{"compound": "Zr₂Ti₂SiGe", "space_group": "Imma", "method": "HISS", "density of electronic states g(E) within roughly 0.4 eV on either side of the Fermi level [states/eV per atom]": 0.549, "ΔH_mix relative to ZrTiSi (P4/nmm) and ZrTiGe (P4/nmm) [meV atom⁻¹]": -1.491}